We ran HSE06 on r2SCAN+rVV10 geometries on a free-standing (010) film of 7 cation layers cut from polar orthorhombic (Pca21) Hf0.5Zr0.5O2 (polar axis c, Hf and Zr in alternate planes, bare) (remark: this method missed its lab check; the k-mesh can miss a band edge) and found that its ionization energy from the bulk VBM at the surface with the higher vacuum level is 8.53 eV and its depth of the bulk valence band maximum below the lower of the two surface vacuum levels is 8.46 eV. We ran r2SCAN+rVV10 on a free-standing (001) film of 6 cation layers cut from θ (C2/m) Al2O3 (indexed on a 11.8 × 2.9 × 5.6 Å cell, bare) (remark: not checked against measurements; it may have no barrier to the lower form; only metastable; the k-mesh can miss a band edge) and found that its ionisation energy I (mean of top and bottom faces) is 6.83 eV, its electron affinity averaged over both surfaces is 3.53 eV and its theoretical energy band gap (counting any surface states) is 3.3 eV. We ran one-shot HSE06 on r2SCAN+rVV10 orbitals and geometries on an unsupported 3-cation-layer HfO2 (111) slab cleaved from the monoclinic P21/c phase (with 4 H2O taken up on each face per 49 Å² cell) (remark: not checked against measurements; sensitive to the arrangement of H; the k-mesh can miss a band edge) and found that its ionisation energy I (mean of top and bottom faces) is 7.08 eV, its electron affinity averaged over both surfaces is 0.92 eV and its theoretical energy band gap (counting any surface states) is 6.2 eV. We ran one-shot HSE06 on r2SCAN+rVV10 orbitals and geometries on a freestanding (011)-oriented ZrO2 thin film 8 cation layers thick, cut from the ferroelectric orthorhombic Pca2_1 phase (polar axis c, at +1.5% biaxial strain, with 1 × (OH⁻ added on the positive face and H⁺ added on the negative face) per 39 Å² cell) (remark: this method missed its lab check; sensitive to the arrangement of H; the k-mesh can miss a band edge) and found that its bulk-referenced ionization potential of the positively polarized surface is 8.07 eV and its IE from the bulk valence band edge (P⁻ face) is 6.68 eV. We ran r2SCAN+rVV10 on a free-standing (-201) film of 2 cation layers cut from β (C2/m) Ga2O3 (indexed on a 12.2 × 3.0 × 5.8 Å cell, bare) (remark: not checked against measurements; the film left that phase as it relaxed, and what it became depends on the search; the k-mesh can miss a band edge) and found that its ionisation potential referenced to the higher of the two faces' vacuum levels is 8.25 eV, its IE (lower-E_vac face) is 6.98 eV, its electron affinity χ on the side with the higher vacuum level is 5.60 eV, its lower-vacuum-level-side electron affinity is 4.33 eV and its theoretical energy band gap (counting any surface states) is 2.6 eV. We ran one-shot HSE06 on r2SCAN+rVV10 orbitals and geometries on an isolated MgO(210) slab of 9 cation planes built from the B1 (Fm-3m) phase (bare) (remark: this method missed its lab check; the k-mesh can miss a band edge) and found that its ionization energy (IE) from the bulk VBM to the mean vacuum level of the two faces is 6.42 eV. When a free-standing (100) film of 2 cation layers cut from body-centred tetragonal (P42/mnm) ZnO (indexed on a 5.5 × 5.5 × 3.3 Å cell, bare) is calculated with HSE06 on r2SCAN+rVV10 geometries (remark: this method missed its lab check; the k-mesh can miss a band edge), the ionization energy (IE) from the bulk VBM to the mean vacuum level of the two faces is 6.55 eV. We ran one-shot HSE06 on r2SCAN+rVV10 orbitals and geometries on brookite TiO2(001) (Pbca, free-standing slab, 6 cation layers) (indexed on a 9.2 × 5.4 × 5.1 Å cell, bare) (remark: this method missed its lab check; the k-mesh can miss a band edge) and found that its ionization energy (IE) from the bulk VBM to the mean vacuum level of the two faces is 8.16 eV. When a free-standing α-PbO2-type (Pbcn) GeO2(110) slab with 3 cation layers (indexed on a 4.3 × 5.3 × 4.8 Å cell, bare) is calculated with r2SCAN+rVV10 (remark: the same calculation in HSE06 missed its lab check; the k-mesh can miss a band edge), the ionization energy (IE) from the bulk VBM to the mean vacuum level of the two faces is 8.27 eV.